Calculated properties

At the r2SCAN+rVV10 level, Al₂Zn₃Te₆ in R3 shows an average on-site force constant of Zn of 87 N/m, an average on-site force constant of Al of 133 N/m and an average on-site force constant of Te of 117 N/m.